formula; symmetry; system; method; remark; result
Cu4ZnFeGe2S8; Amm2; -; DFT-r2SCAN; -; me* 9.70 m₀
ordered BaTe0.5Se0.5; R-3m; -; r2SCAN+rVV10; -; "mean atoms-in-molecules (AIM) basin volume for Ba 29.2 Å3; mean atoms-in-molecules (AIM) basin volume for Te 54.3 Å3; mean atoms-in-molecules (AIM) basin volume for Se 45.2 Å3"
MoCrRh2; I4/mmm; -; DFT-r2SCAN; -; "CIE L* 85; a* -2; b* (CIELAB color) -2; C* 2"
MnV4S8; P63/mmc; -; DFT-HSE06; -; calculated band gap 0.88 eV
V3Mn2Al3; Immm; -; DFT-r2SCAN; -; "shear modulus G 83.3 GPa; Young's modulus E 199 GPa; Poisson ratio (ν) 0.20; ρ_calc 5.09 g/cm³; K 109 GPa; universal elastic anisotropy index 1.3"
In2SnBi3; P21/m; -; r2SCAN+rVV10; -; volume 29.5 Å^3/atom
VMn3Ga2C2; P3m1; -; DFT-r2SCAN; -; "elastic constant C11 294 GPa; elastic constant C12 88.6 GPa; elastic constant C13 97.8 GPa; elastic constant C33 305 GPa; elastic constant C44 111 GPa; elastic constant C14 -3.1 GPa"
Ir2MnAl; P4/mmm; 193Ir Mössbauer spectrum; DFT-r2SCAN; -; isomer shift (IS) at the Ir site relative to Ir metal -0.24 mm/s
SrY2Al9; R-3m; -; DFT-r2SCAN; -; "imaginary part of the interband dielectric function at 3 eV 18; imaginary part of the interband dielectric function at 5 eV 4.9"
RhIrO4; Cmmm; -; DFT-r2SCAN; metallic, and in good metals electrons carry most of the heat; "bulk modulus divided by modulus of rigidity 2.60; longitudinal wave velocity 6.66 km/s; shear wave velocity 3.36 km/s; mean sound speed 3.77 km/s; Debye temperature TD 512 K; κ_min 1.6 W/mK"
ScFeNiP2; I-4m2; -; DFT-r2SCAN; -; "main component Vzz of the EFG tensor at Sc -1.34 ×10²¹ V/m²; asymmetry parameter of the electric field gradient at Sc 0.00; modulus of the scandium nuclear quadrupole coupling e²Qq/h 7.15 MHz; max. NQR freq. (Sc) 1.53 MHz; main component Vzz of the EFG tensor at Fe 0.66 ×10²¹ V/m²; asymmetry parameter of the electric field gradient at Fe 0.00"
Hf3CP; Cmcm; -; DFT-r2SCAN; -; "unscreened plasma energy of the conduction electrons 3.36 eV; lowest of the three principal unscreened plasma energies 2.83 eV; energy of the lowest plasmon mode 19.98 eV; fraction of incident sunlight absorbed by an opaque specimen 47 %; visible light transmission (VLT) through a 10 nm film 28 %; width of the hyperbolic region 0.00 eV"